Calculated properties

1. Ni-Cu compound NiCu$_5$ [C2/m]: r2SCAN density of states N(E) averaged over approximately E$_F$ ± 0.2 eV 0.380 states/eV per atom
2. PbSiGe2 [Cm], (010) surface, 6.3 Å film: PBE density of states N(E) averaged over approximately E$_F$ ± 0.2 eV 0.345 states/eV per atom
3. Sr3CaPb12 [Im-3m]: r2SCAN formation energy from the elements -0.4 eV/atom
4. Fe-Ni compound Fe$_5$Ni [R-3m]: MACE-MPA-0 (machine-learned potential) formation energy from the elements 0.6 eV/atom
5. titanium disulphide [P-3m1]: rev-vdW-DF2 density of states N(E) averaged over approximately E$_F$ ± 0.4 eV 0.210 states/eV per atom
6. iron(III) oxychloride [P2/c]: r2SCAN+rVV10 theoretical widest band gap in the vicinity of the Fermi level 1.169 eV, theoretical energy gap between occupied and unoccupied states 1.169 eV [measured: FeOCl (Pmmn): band gap = 1.9 eV]
7. MoSTe [P-3m1], sheet, 2 layers: PBEsol theoretical direct band gap 1.380 eV
8. (11-20)-oriented AlBAsSb surface [R3m], 5.8 Å film: PBE average nearest-neighbor distance 2.195 angstrom, distance between the top and bottom atomic planes of the slab 4.813 angstrom, minimum distance between any two atoms 1.751 angstrom
9. WSiC$_2$ [R3m], neutral V$_{C}$ defect (4-fold site), 28-atom cell: PBEsol average nearest-neighbor outward relaxation at the defect site 0.021 angstrom, largest displacement of a host atom 0.539 angstrom
10. Sn$_2$S$_3$Se [Imm2], P$_{S}$ defect (site 3 of 3), 1 in 12: PBE substitutional energy 2.0 eV
11. W$_2$SSe$_3$ [P-6m2], neutral V$_{Se}$ defect (site 1 of 3), 36-atom cell, from the pure elements: r2SCAN+D3(BJ) E$_{form}$ 3.1 eV
12. HfSTe [P3m1], sheet, 1 layer: PBE+D3(BJ) average nearest-neighbor distance 2.651 angstrom, vertical distance between the top and bottom atoms 3.219 angstrom, cell length a 3.755 angstrom
13. Cu-Zn compound Cu$_3$Zn$_2$ [Immm]: PET-OMat-S (machine-learned potential) G$_H$ 37.52 GPa, Young's modulus (Voigt–Reuss–Hill average) 101.7 GPa
14. (110)-oriented rock-salt strontium monoselenide surface, 13.2 Å film: SevenNet-l3i5 (machine-learned potential) surface formation energy 0.7 J m⁻²
15. (11-20)-oriented GaBAsSb surface [R3m], 3.8 Å film: PBE theoretical direct band gap 1.338 eV
16. potassium mercury arsenide (KHgAs) [P6$_3$/mmc], Al$_{Hg}$ defect, 1 in 8: r2SCAN+D3(BJ) substitutional energy 0.2 eV
17. hexagonal close-packed osmium, neutral O$_{i}$ defect, 36-atom cell, from the pure elements: LAK (remark: doubtful: it includes the strain energy of another functional's geometry) E$_{form}$ 3.2 eV
18. (110)-oriented D03 triiron aluminide surface, 4.1 Å film: LDA workfunction 4.9 eV
19. SnMoSeS3 [Pm]: LDA (remark: doubtful: it includes the strain energy of another functional's geometry) ΔH$_{mix}$ relative to SnMoSe$_4$ (P21/m) and SnMoS$_4$ (P21/m) -4.157 meV atom⁻¹
20. GeSiP$_2$ [Cm], sheet, 1 layer: PBE0@PBE electron affinity 3.3 eV
21. PdNiGeSi [Pmn21], (100) surface, 6.8 Å film: PBEsol workfunction 4.6 eV
22. strontium chromium nitride (Sr$_3$CrN$_3$) [P6$_3$/m], In$_{Cr}$ defect, 1 in 4: SevenNet-0 (machine-learned potential) substitutional energy 2.7 eV
23. SiCO$_4$ [C222$_1$], Ga$_{C}$ defect, 1 in 4: PET-OMat-S (machine-learned potential) substitutional energy -0.5 eV
24. LaBiS3 [P3m1], (11-20) surface, 4.6 Å film: PBE E$_{vac}$ − E$_{VBM}$ 5.5 eV